Calculated properties

Compound & Case & Theory & Remark & Result \\
\hline
clean W(110) & reaction Ru(EtCp)(NC4H4) → C11H12NRu* + H* (by C-H scission; Ru(EtCp)(NC4H4) = (ethylcyclopentadienyl)(pyrrolyl)ruthenium), cell footprint 1.13 nm² & optB88-vdW//r²SCAN+rVV10 & r2SCAN+rVV10 missed its lab check on barriers & ΔE‡ relative to the separated reactants -3.55 eV \\
amorphous Al2O3 with 7.2 OH per nm² & reaction MoCl5 → MoCl4* + Cl* at a full inhibitor layer of pivalic acid (bound by tBuCOOH + OH* → C5H9O2* + H2O; 3.6 per nm²), less one molecule per cell,, 1.11 nm² cell & HSE06-D3(BJ)//r²SCAN+rVV10 & not checked against measurements; from a constrained structure, not a true saddle; one patch of a glass that a learned potential made; the constraint may raise the top; the slab has a lower form & ΔE‡ relative to the separated reactants -0.21 eV; reaction barrier from the adsorbed state 0.74 eV; inhibitor-induced shift in transition-state energy (inhibited minus uninhibited surface, each at its best site) 1.75 eV \\
a-SiO2 (4.1 OH/nm²) & reaction Ru(tmm)(CO)3 → Ru(tmm)(CO)2* + CO (Ru(tmm)(CO)3 = tricarbonyl(trimethylenemethane)ruthenium) at a full inhibitor layer of (3-aminopropyl)triethoxysilane (bound by APTES + H* → SiC7H18NO2* + C2H6O; 1.4 per nm²), less one molecule per cell,, cell footprint 1.45 nm² & ωB97M-V//r²SCAN+rVV10 & not checked against measurements; one patch of a glass that a learned potential made; the slab has a lower form & ΔE‡ relative to the separated reactants 0.96 eV; reaction barrier from the adsorbed state 1.76 eV; inhibitor-induced shift in transition-state energy (inhibited minus uninhibited surface, each at its best site) 0.12 eV; final-state energy with products adsorbed, relative to reactants at infinite separation 0.47 eV; reaction energy from the separated reactants to the separated products 0.80 eV \\
bare TiN(100) & reaction Mo(PhEt)2 → Mo(PhEt)* + PhEt* (Mo(PhEt)2 = bis(ethylbenzene)molybdenum), 1.16 nm² cell & optB88-vdW//r²SCAN+rVV10 & r2SCAN+rVV10 missed its lab check on barriers; a structure isn't fully relaxed; from a constrained structure, not a true saddle & ΔE‡ relative to the separated reactants -0.16 eV \\
clean Mo(110) & reaction Ru(EtCp)2 → Ru(EtCp)* + EtCp* (Ru(EtCp)2 = bis(ethylcyclopentadienyl)ruthenium) at a full inhibitor layer of butanal (bound by butanal → C4H7O* + ½ H2; 5.9 per nm²), cell footprint 1.54 nm² & rev-vdW-DF2//r²SCAN+rVV10 & not checked against measurements; a structure isn't fully relaxed; from a constrained structure, not a true saddle; its electronic state is in doubt & ΔE‡ relative to the separated reactants 8.31 eV; reaction barrier from the adsorbed state 8.85 eV; inhibitor-induced shift in transition-state energy (inhibited minus uninhibited surface, each at its best site) 10.48 eV \\
clean Ru(0001) & reaction Hf(MeCp)2Me(OMe) → C14H19HfO* + H* (by C-H scission; Hf(MeCp)2Me(OMe) = methoxo(methyl)bis(methylcyclopentadienyl)hafnium) at a full inhibitor layer of aniline (bound by aniline → C6H6N* + ½ H2; 1.9 per nm²), cell footprint 1.57 nm² & optB88-vdW//r²SCAN+rVV10 & not checked against measurements & ΔE‡ relative to the separated reactants -0.37 eV; reaction barrier from the adsorbed state 0.83 eV; inhibitor-induced shift in transition-state energy (inhibited minus uninhibited surface, each at its best site) 1.20 eV; final-state energy with products adsorbed, relative to reactants at infinite separation -1.12 eV \\
clean Cu(111) & reaction [C4H9S]* + MoCl5 → Cl* + [C4H9S]MoCl4 at a full inhibitor layer of butanethiol (bound by BuSH → C4H9S* + ½ H2; 6.1 per nm²), cell footprint 1.48 nm² & rev-vdW-DF2//r²SCAN+rVV10 & not checked against measurements; a higher saddle may lie on the way; an inhibitor lifts off the surface, over an unknown barrier; from a constrained structure, not a true saddle; includes a rearrangement of the surface; the top may be a constrained point on the way into the layer & ΔE‡ relative to the separated reactants 1.55 eV \\
amorphous Si3N4 with 4.3 NH2 and 4.3 NH per nm² & reaction N-H* + MoO2Cl2 → N-MoO2Cl* + HCl at a full inhibitor layer of dichlorodimethylsilane (bound by SiMe2Cl2 + H* → SiC2H6Cl* + HCl; 2.6 per nm²), less one molecule per cell,, 1.16 nm² cell & rev-vdW-DF2//r²SCAN+rVV10 & not checked against measurements; from a constrained structure, not a true saddle; its edge-sharing tetrahedra may be unusually reactive; one patch of a glass that a learned potential made; the products lie above the transition state; the slab has a lower form & ΔE‡ relative to the separated reactants -0.40 eV \\
amorphous silicon oxycarbide with 9% C and no H (modelled as Si42C10O64) & reaction Si-O + HCl → Si-Cl + H-O of one molecule with one Si-O bond, at one 1.66 Å bond picked as typical, with the attacked Si bonded to 3 O and 1 C, and the leaving O to 2 Si at an angle of 129° to the bond & r²SCAN on r²SCAN+rVV10 geometries & barely checked against measurements; the glass is a bond-switching model; probably about 0.2 eV too low, to judge by coupled cluster on molecules & transition-state energy relative to the gas-phase molecule and pristine glass 2.07 eV; energy barrier relative to the most stable pre-reaction complex at the bond 2.22 eV \\
a-HfO2 (6.7 OH/nm²) & reaction O-H* + HfI4 → O-HfI3* + HI at a full inhibitor layer of trimethoxy(propyl)silane (bound by Si(nPr)(OMe)3 + H* → SiC5H13O2* + CH4O; 2.5 per nm²), cell footprint 1.19 nm² & ωB97M-V//r²SCAN+rVV10 & not checked against measurements; an unconfirmed saddle; one patch of a glass that a learned potential made & ΔE‡ relative to the separated reactants -0.29 eV; reaction barrier from the adsorbed state 0.37 eV; inhibitor-induced shift in transition-state energy (inhibited minus uninhibited surface, each at its best site) 1.97 eV \\
otherwise H-passivated 4H-SiC(000-1) surface with bilayer-high steps & reaction SiHCl3(g) → SiHCl2* + Cl* (dissociative adsorption) at two neighbouring atoms of a step's edge (bare Si and bare Si), cell cross-section 2.62 nm² parallel to the surface & HSE06-D3(BJ)//r²SCAN+rVV10 & r2SCAN+rVV10 missed its lab check on barriers; a lower path may exist; a spin crossing wasn't calculated; a structure isn't fully relaxed; its electronic state is in doubt & ΔETS with reactants at infinite separation as reference -0.28 eV \\
hydroxylated wurtzite ZnO(0001), with 5.6 bridging OH per nm² & reaction O-H* + HfCl4 → O-HfCl3* + HCl, 1.08 nm² cell & ωB97M-V//r²SCAN+rVV10 & r2SCAN+rVV10 missed its lab check on barriers; other bonds change too; the polar slab has an unscreened field & ΔE‡ relative to the separated reactants -2.90 eV; max ΔE‡ from a minimum on the path 1.51 eV \\